DFT results

Task: estimate the r²SCAN+U result for Cs2TlCu3O3 in I-4.
Answer: atomic volume 23.2 Å^3/atom